{"compound": "monoclinic ZrO2", "space_group": "P21/c", "system": "Ir on Zr's site, charge +2, spin 3/2, about C1 symmetry, nucleus: O with 1 Ir at 1.98 Å and 3 Zr at 2.23 to 2.42 Å, 1.98 Å from the atom with the most spin", "method": "hybrid DFT (HSE06)", "integrated p spin density inside the atomic PAW sphere [electrons]": 0.101}
{"compound": "θ-aluminum oxide", "system": "Al monovacancy neighboring a substitutional N impurity at the O site, charge 0, spin 1, on the Al site with 4 O at a mean 1.77 Å and the O site with 3 Al at a mean 1.83 Å, about Cs symmetry, nucleus: O with 4 Al at 1.84 to 1.99 Å, 2.55 Å from the atom with the most spin, mean of 2 alike", "method": "hybrid DFT (HSE06)", "integrated p spin density inside the atomic PAW sphere [electrons]": 0.015}
{"compound": "monoclinic hafnia", "system": "substitutional Ti impurity at the Hf site neighboring a substitutional F impurity at the O site, charge -1, spin 1, on the O site with 3 Hf at a mean 2.08 Å, about C1 symmetry, nucleus: O with 3 Hf at 2.09 to 2.18 Å and 1 Ti at 2.21 Å, 2.21 Å from the atom with the most spin", "method": "hybrid DFT (HSE06)", "integrated p spin density inside the atomic PAW sphere [electrons]": 0.002}